Compound & Space group & Case & Theory & Wavenumber of the lowest-lying optical phonon at the Brillouin zone centre (negative if imaginary) [cm-1] \\
\hline
RbAcTe2 & P63/mmc & - & HSE06 hybrid DFT & 21.34 \\
Ta2RuRh & Fm-3m & - & DFT (PBEsol) & -65.22 \\
Si5C & P3m1 & +1.6% (0001) biaxial strain, out-of-plane dimension fixed & r2SCAN meta-GGA & 111.6 \\
Sb2S5 & C2/c & - & r2SCAN meta-GGA & 48.50 \\
CaLiScIn & F-43m & on the lattice of CaMgScIn & optB88-vdW & 124.7 \\
ilmenite-type MgGeO3 & R-3 & -3% biaxial strain in the (10-10) plane & r2SCAN meta-GGA & 212.6 \\
SrSnO2 & Pmmn & - & MACE-MPA-0 (machine-learned potential) & 35.55 \\
MgTi2Pd3 & P4/mmm & - & r2SCAN meta-GGA & 76.91 \\
KGeTaO5 & C2/c & - & MACE-MPA-0 (machine-learned potential) & 83.18 \\
L12 FePd3 & - & at 2.5 GPa & MACE-MPA-0 (machine-learned potential) & 135.4 \\
tetragonal CaWO4 & - & - & HISS & 85.91 \\
Pb2CdSnSe4 & R-3m & - & r2SCAN meta-GGA & 35.16 \\
ScGe2SbSe5 & Cm & - & HSE06 hybrid DFT & -82.56 \\
HfCu2 & P6/mmm & (0001) in-plane biaxial strain of +0.75% & PET-OMat-S (machine-learned potential) & 109.5 \\
NOClF4 & I4cm & - & rVV10 & 57.19 \\
TiRh4Al3 & I4/mmm & - & DFT (PBEsol) & 137.4 \\